Simulation summary

| formula | symmetry | system | theory | remark | average electron effective mass [mₑ] | expt. |
|---|---|---|---|---|---|---|
| Ca₂O₅Sc₂ | P4/mmm | - | hybrid DFT (HSE06) | - | 0.77 | - |
| HBr phase III | Cmc21 | +1.2% biaxial strain in the (001) plane | DFT (r2SCAN) | - | 0.38 | - |
| KSbBr4 | C2/m | - | TASK | doubtful | 0.73 | - |
| As₂O₆Ra | P3̄1m | - | TPSS | - | 0.41 | - |
| LiS | P63/mmc | +1.5% biaxial strain in the (0001) plane | MS-PBEl | - | 0.58 | - |
| C4H4N8 | P21/c | at 0.5 GPa | HSE06+D3 | - | 1.63 | - |
| AlGa₃Se₄Te₂ | Cm | - | DFT (r2SCAN) | - | 0.20 | - |
| double perovskite Ba₂O₆SbY | - | under +2.25% shear between [110] and [001] | hybrid DFT (HSE06) | - | 0.39 | - |
| HP1-silicon(IV) sulfide | - | under +3.6% shear between [010] and [100] | rev-vdW-DF2 | - | 0.56 | - |
| beta-cristobalite silicon(IV) oxide | I4̄2d | (100) biaxial strain, ε = +2.4% | SCAN+rVV10 | - | 0.56 | SiO2 (amorphous): electron mass = 0.5 m_e (film, tunnelling effective mass, thermally grown thin oxide, Fowler-Nordheim tunnelling) |
| BaSiF₆ (barium fluosilicate) | R3̄ | - | SCAN | - | 0.59 | - |
| argyrodite-type ClLi₆PSe₅ | - | - | LAK | - | 0.34 | - |
| HgZn5STe3Se2 | Pm | - | DFT (r2SCAN) | - | 0.10 | - |
| MnTiF₆ (manganese fluorotitanate) | P1̄ | (010) biaxial strain, ε = -2% | DFT (r2SCAN) | doubtful | 6.00 | - |
| K2TiBr4I2 | C2/m | - | MVS | doubtful | 2.45 | - |
| CH₆N₄O₄ | P2₁/c | external pressure of 6 GPa | rVV10 | doubtful | 3.46 | - |
| C₁₈H₈N₄O₂ | C2/m | +2% strain along the [100] axis, no transverse cell relaxation | r²SCAN+D3(BJ)-ATM | doubtful | 1.49 | - |
| orthorhombic ZnGeN2 | Pna21 | +1% uniaxial strain along [001] | DFT (r2SCAN) | - | 0.19 | - |
| BaScGeF | P4/nmm | - | WC | - | 2.34 | - |
| GeLi₂O₄Sn | Cm | - | DFT-PBEsol | - | 0.63 | - |
| Bi₂GeTe₄ | R3̄m | uniaxially strained by -3.6% along [112̄0] | rVV10 | doubtful | 0.12 | - |
| Cl₂H₄MnO₂ | C2/m | - | mBJ | not the ground state; doubtful: the differences between the cells may be largely numerical noise or rounding | 2.68 | - |
| C14H26PdO6 | P-1 | - | vdW-DF2 | doubtful | 5.86 | - |
| CaN₂O₈Ti | P3̄ | - | DFT (r2SCAN) | doubtful: two programs disagree under PBEsol | 5.15 | - |
| HfZrSnS6 | R-3 | - | r²SCAN+rVV10 | - | 0.56 | - |
| Cl₄Li₂Mg | Cmmm | - | DFT (LDA) | - | 0.36 | - |
| BaF₁₂Sn₂Sr | R3̄m | - | DFT-PBEsol | - | 0.58 | - |
| MgPb₄S₄Se | R3m | - | DFT-PBEsol | doubtful: the gap is so narrow that the bands may be inverted | 0.24 | - |
| C₁₀H₁₆N₂S₂ | P1̄ | external pressure of 1 GPa | DFT (LDA) | doubtful | 2.43 | - |
| GaInTe₂ | P3m1 | - | HSEsol | - | 0.11 | - |
| GaNaO₄Pb₂ | I4̄2m | - | DFT (r2SCAN) | - | 0.55 | - |
| Ca₃SiO₅ (C3S) | I4/mcm | - | DFT-PBEsol | doubtful | 1.30 | - |